When a Ga atom (bonded to 4 O at 1.80 to 1.91 Å) in amorphous InGaZnO$_{4}$ cooled from the melt at 270 K/ps (defect-free quenched configuration #4) is calculated with LAK on r2SCAN geometries (remark: such values missed their lab check; a learned potential made the glass), the quadrupole coupling C_Q of ⁷¹Ga is 21.6 MHz. When a Ga atom (bonded to 5 O; 3.69 Å from the defect) at an O vacancy holding one H (charge +1; as H on metal; the missing O was bonded to 1 In and 3 Ga; nearest metals Ga at 2.0 Å, In at 2.3 Å, Ga at 2.4 Å, Ga at 2.9 Å and In at 3.6 Å) in amorphous In-Ga oxide (In:Ga = 1:5) is calculated with LAK on r2SCAN geometries (remark: such values missed their lab check; a learned potential made the glass), the quadrupole coupling C_Q of ⁷¹Ga is -19.9 MHz. We ran LAK on r2SCAN geometries on a Ga atom (bonded to 4 O at 1.81 to 1.97 Å) in a-InGaO (In:Ga = 1:1) (defect-free quenched configuration #3) (remark: such values missed their lab check; a learned potential made the glass) and found that its quadrupole coupling C_Q of ⁷¹Ga is 29.8 MHz. When a Ga atom (bonded to 4 O; 3.88 Å from the defect) at interstitial H (charge +1; as a hydroxyl; nearest metals In at 2.5 Å, Zn at 2.5 Å, Zn at 2.5 Å, Ga at 2.9 Å and In at 3.2 Å) in amorphous 1:1:2 indium-gallium-zinc oxide is calculated with LAK on r2SCAN geometries (remark: such values missed their lab check; a learned potential made the glass), the quadrupole coupling C_Q of ⁷¹Ga is -14.9 MHz. We ran HSE06 on r2SCAN geometries on a Ga atom (bonded to 4 O; 3.02 Å from the defect) at an O vacancy (charge +2; the missing O was bonded to 1 In and 3 Zn; nearest metals Zn at 2.2 Å, In at 2.4 Å, Zn at 2.8 Å, Ga at 3.0 Å and Zn at 3.0 Å) in amorphous 1:3:6 indium-gallium-zinc oxide (remark: such values missed their lab check; a learned potential made the glass; the sign means little, as η is near 1) and found that its quadrupole coupling C_Q of ⁷¹Ga is -9.4 MHz. We ran HSE06 on r2SCAN geometries on a Ga atom (neighbours O at 1.80, 1.84 and 1.93 Å; H at 1.58 Å; nearest metal Zn at 2.95 Å; 1.58 Å from the defect) at an O vacancy holding one H (charge +1; as H on metal; the missing O was bonded to 1 In, 1 Ga and 2 Zn; nearest metals Ga at 1.7 Å, Zn at 2.1 Å, In at 2.5 Å, Zn at 2.8 Å and Zn at 3.5 Å) in amorphous 4:2:3 indium-gallium-zinc oxide (remark: such values missed their lab check; a learned potential made the glass) and found that its quadrupole coupling C_Q of ⁷¹Ga is 23.4 MHz and its field-gradient asymmetry η is 0.40. When a Ga atom (bonded to 5 O at 1.83 to 2.19 Å) in non-crystalline Ga$_{2}$O$_{3}$ (defect-free quenched configuration #3) is calculated with LAK on r2SCAN geometries (remark: such values missed their lab check; a learned potential made the glass), the quadrupole coupling C_Q of ⁷¹Ga is 17.6 MHz. We ran r2SCAN on a Ga atom (bonded to 4 O; 3.82 Å from the defect) at an O vacancy holding two H (charge +2; as one H on metal and a hydroxyl; the missing O was bonded to 1 In, 1 Ga and 2 Zn; nearest metals Ga at 1.7 Å, Zn at 2.1 Å, Zn at 2.3 Å, In at 2.8 Å and Ga at 3.5 Å) in amorphous 1:3:2 indium-gallium-zinc oxide (remark: such values missed their lab check; a learned potential made the glass) and found that its quadrupole coupling C_Q of ⁷¹Ga is 13.6 MHz and its field-gradient asymmetry η is 0.87. We ran HSE06 on r2SCAN geometries on a Ga atom (bonded to 4 O; 3.70 Å from the defect) at interstitial H (charge -1; as a hydroxyl; nearest metals In at 2.6 Å, In at 2.8 Å, In at 2.8 Å, In at 2.9 Å and Ga at 3.0 Å) in a-InGaO (In:Ga = 3:1) (remark: such values missed their lab check; a learned potential made the glass; the structure isn't a minimum in HSE06; it may ionize in a larger cell; metals trap two of the electrons, and in HSE06 such forms are almost never as stable as charge +1; includes a lasting rearrangement of the glass) and found that its quadrupole coupling C_Q of ⁷¹Ga is 14.6 MHz. When a Ga atom (bonded to 4 O at 1.84 to 1.89 Å) in amorphous In-Ga-Zn oxide (In:Ga:Zn = 1:2:1) (defect-free, quenched sample 4) is calculated with r2SCAN with semicore states (remark: such values missed their lab check; a learned potential made the glass), the quadrupole coupling C_Q of ⁷¹Ga is -18.0 MHz. We ran LAK on r2SCAN geometries on a Ga atom (bonded to 4 O at 1.83 to 1.96 Å) in amorphous 1:4:1 indium-gallium-zinc oxide (defect-free quenched configuration #2) (remark: such values missed their lab check; a learned potential made the glass) and found that its quadrupole coupling C_Q of ⁷¹Ga is 22.8 MHz. When a Ga atom (bonded to 4 O; 3.20 Å from the defect) at an O vacancy holding one H (charge +1; as H on metal; the missing O was bonded to 3 Ga; nearest metals Ga at 1.8 Å, Ga at 2.0 Å, Ga at 2.3 Å, Zn at 3.2 Å and Ga at 3.3 Å) in a-GaZnO (Ga:Zn = 2:1) is calculated with HSE06 on r2SCAN geometries (remark: such values missed their lab check; a learned potential made the glass), the quadrupole coupling C_Q of ⁷¹Ga is 19.1 MHz. When a Ga atom (bonded to 6 O; 3.99 Å from the defect) at an O vacancy holding one H (charge -1; as H on metal; the missing O was bonded to 3 In and 1 Zn; nearest metals Zn at 1.9 Å, In at 2.2 Å, In at 2.2 Å, In at 2.8 Å and Zn at 3.5 Å) in amorphous 2:1:1 indium-gallium-zinc oxide is calculated with r2SCAN (remark: such values missed their lab check; a learned potential made the glass; it may ionize in a larger cell; metals trap two of the electrons, and in HSE06 such forms are almost never as stable as charge +1; the sign means little, as η is near 1), the quadrupole coupling C_Q of ⁷¹Ga is 6.5 MHz and the field-gradient asymmetry η is 0.98. We ran r2SCAN on a Ga atom (bonded to 4 O at 1.82 to 1.86 Å) (the higher in coupling of 2 such) in a-GaZnO (Ga:Zn = 5:1) (defect-free quenched configuration #2) (remark: such values missed their lab check; a learned potential made the glass) and found that its quadrupole coupling C_Q of ⁷¹Ga is 14.1 MHz and its field-gradient asymmetry η is 0.72. We ran HSE06 on r2SCAN geometries on a Ga atom (bonded to 4 O; 3.75 Å from the defect) at interstitial H (charge -1; as a hydroxyl; nearest metals In at 2.4 Å, In at 2.7 Å, In at 2.7 Å, In at 2.8 Å and In at 3.0 Å) in a-InGaO (In:Ga = 1:2) (remark: such values missed their lab check; a learned potential made the glass; it may ionize in a larger cell; metals trap two of the electrons, and in HSE06 such forms are almost never as stable as charge +1; includes a lasting rearrangement of the glass) and found that its quadrupole coupling C_Q of ⁷¹Ga is 15.2 MHz. We ran r2SCAN on a Ga atom (bonded to 5 O; 3.44 Å from the defect) at an O vacancy (charge +2; the missing O was bonded to 3 In and 1 Zn; nearest metals Zn at 2.1 Å, In at 2.2 Å, In at 2.3 Å, In at 2.3 Å and Ga at 3.4 Å) in amorphous In-Ga-Zn oxide (In:Ga:Zn = 10:1:1) (remark: such values missed their lab check; a learned potential made the glass) and found that its quadrupole coupling C_Q of ⁷¹Ga is -6.0 MHz and its field-gradient asymmetry η is 0.57.